Pca2₁ ZrO₂ with 6.25% Al on cation sites and 3.12% F on anion sites, fully relaxed Zr₃₀Al₂O₆₂F₂ supercell, one special quasi-random structure | HSE (remark: not checked against measurements) | mean optical permittivity: 4.53
bare NiAl(110), O atom (in CO; bonded to C) of reacted W(CO)6 (split into C5O5W (on Al and Ni) and CO (on Ni)), coverage 1.08 per nm² | r2SCAN+rVV10 (remark: other products may be lower) | bond length O-C: 1.15 Å | height above the adsorbate-free surface's top heavy atom: 2.9 Å